Calculated properties

With PBEsol+SOC, we obtain for cubic Ca₂FeWO₆ [#225] a density of states within about 0.2 eV of the Fermi level of 0.184 states/eV per atom, a largest spin moment on one atom of 3.662 μB and a largest orbital moment on one atom, in size of 0.079 μB.
Calculations on monoclinic Be₃Zn₃S₂Se₄ [#8] with GGA-PBEsol (remark: without LO-TO splitting) yield a top optical phonon of 560 cm⁻¹.
Calculations on Sc2S [P4/nmm] with GGA-PBEsol yield a resistivity from phonons at 300 K (in the basal plane) of 55.36 μΩ cm, a resistivity from phonons at 300 K (along c) of 91.31 μΩ cm, an electron-phonon coupling constant λ of 0.470 and an electrons' mean free path at 300 K of 3.493 nm.
Calculations on tetragonal RuCuGa₂ [#123] with r²SCAN yield a lowest optical phonon at the zone centre (negative if imaginary) of 76.29 cm⁻¹.